Simulation summary

Formula  Space group  System  Functional  Computed widest band gap in the vicinity of the Fermi level [eV]  Computed highest occupied to lowest unoccupied eigenvalue gap [eV]
ZrSiC$_{2}$  No. 160  neutral silicon-on-zirconium antisite defect, 28-atom simulation cell  HSE06@PBE  2.080  2.080
GaB$_{2}$N$_{3}$  No. 44  carbon atom occupying a nitrogen lattice site (3-fold site), 1-in-15 replacement  rSCAN  3.178  0.000